DFT results

HSE06 hybrid DFT predicts that the Ti₂VMoC₄(112̄0) surface in R3m, no. 160 (4.5-Å-thick slab) has a DOS within ~0.2 eV of E_F of 0.250 states/eV per atom.
OFR2 gives the IrCo₄Al₅(100) surface in Cmmm, no. 65 (8.1-Å-thick slab) a DOS within ~0.2 eV of E_F of 0.642 states/eV per atom.
DFT (PBEsol) gives the HfWTi₂O₈(010) surface in Cmmm, no. 65 (10.0-Å-thick slab) a DOS within ~0.2 eV of E_F of 0.640 states/eV per atom.
DFT-LDA predicts that a (100) film of RbCuF3 (about 12 Å thick, with H for the outermost F) has a DOS within ~0.2 eV of E_F of 0.232 states/eV per atom and a highest spin magnetic moment among all atomic sites of 0.000 μ_B.
DFT (PBEsol) gives the Y₂PtAl(110) surface in P4/mmm, no. 123 (10.0-Å-thick slab) a DOS within ~0.2 eV of E_F of 0.629 states/eV per atom.
r2SCAN meta-GGA gives ZnNbF₆ in R3̄, no. 148 a DOS within ~0.2 eV of E_F of 1.562 states/eV per atom.
HSE06 hybrid DFT predicts that a thin (110)-oriented layer of MgIr₈ (film thickness ~12 Å, {100}-oriented with respect to the parent cubic axes, Ru in place of the outermost Ir) has a DOS within ~0.2 eV of E_F of 0.875 states/eV per atom.
DFT (PBEsol) predicts that the GaGe₂Bi(110) surface in I4̄2d, no. 122 (8.5-Å-thick slab) has a DOS within ~0.2 eV of E_F of 0.221 states/eV per atom.
DFT (PBEsol) predicts that the AgInSe₂(112̄0) surface in R3̄m, no. 166 (9.9-Å-thick slab) has a DOS within ~0.2 eV of E_F of 0.347 states/eV per atom.
HSE06 hybrid DFT gives Pt5Al in P-62m a DOS within ~0.2 eV of E_F of 0.654 states/eV per atom.
BEEF-vdW gives the Ti₃TaNb(110) surface in C2/m, no. 12 (9.6-Å-thick slab) a DOS within ~0.2 eV of E_F of 1.640 states/eV per atom.
HSE06 hybrid DFT predicts that the CrNiP(001) surface in Pnma, no. 62 (10.0-Å-thick slab) (remark: not the ground state) has a DOS within ~0.2 eV of E_F of 0.170 states/eV per atom, a spin polarization around the Fermi energy of 54.86 % and a highest spin magnetic moment among all atomic sites of 3.425 μ_B.
HSE06 hybrid DFT gives Sc5SbSe4 in Immm a DOS within ~0.2 eV of E_F of 0.460 states/eV per atom.
HSE06 hybrid DFT predicts that Ag₂CuAl in P4mm, no. 99 has a DOS within ~0.2 eV of E_F of 0.212 states/eV per atom and an average Fermi velocity of 12.41 10⁵ m/s.
vdW-DF3-opt1 predicts that the CaCuIn₂(010) surface in Cmcm, no. 63 (5.3-Å-thick slab) (remark: doubtful: the average over energy may be far from the value at the Fermi level itself, and can even change the other way) has a DOS within ~0.2 eV of E_F of 0.597 states/eV per atom.
mBEEF gives the Y₃Si(010) surface in Pnma, no. 62 (13.6-Å-thick slab) a DOS within ~0.2 eV of E_F of 1.031 states/eV per atom.
mBEEF predicts that Ni₆In₂C in Fm3̄m, no. 225 has a DOS within ~0.2 eV of E_F of 0.630 states/eV per atom.
HISS gives the (100) surface of ScZrAl in I4mm (11.0 Å film) a DOS within ~0.2 eV of E_F of 0.723 states/eV per atom.
r2SCAN meta-GGA predicts that a thin (001)-oriented layer of Ta₄Mo (t_film ≈ 8 Å, surface ∥ parent {100}_cubic) has a DOS within ~0.2 eV of E_F of 0.932 states/eV per atom.
r2SCAN meta-GGA predicts that the Pd₅Ag₂(001) surface in C2/c, no. 15 (7.1-Å-thick slab) has a DOS within ~0.2 eV of E_F of 1.500 states/eV per atom.
DFT-LDA predicts that the Ca₃Ag₂Zn(101) surface in P4/mmm, no. 123 (3.4-Å-thick slab) (remark: doubtful) has a DOS within ~0.2 eV of E_F of 0.860 states/eV per atom.
DFT (PBEsol) gives a (10-11) film of Ir3Sn4 (about 7 Å thick, with Pb for the outermost Sn) (remark: doubtful) a DOS within ~0.2 eV of E_F of 0.517 states/eV per atom.
r2SCAN meta-GGA gives the Zr₃GaN(110) surface in Cmcm, no. 63 (9.7-Å-thick slab) a DOS within ~0.2 eV of E_F of 0.769 states/eV per atom.
DFT (PBEsol) gives the Ba₂AgSi(112̄0) surface in R3m, no. 160 (9.1-Å-thick slab) a DOS within ~0.2 eV of E_F of 0.783 states/eV per atom.